Crystal; Symmetry; Case; Method; Density of states within about 0.4 eV of the Fermi level [states/eV per atom]
Ta2Se; P4/nmm; nitrogen on the selenium site, sublattice concentration 1/8; rev-vdW-DF2; 0.498
La2RuNi3Si4; P-4m2; neutral lanthanum vacancy, 30-atom supercell; BEEF-vdW; 0.501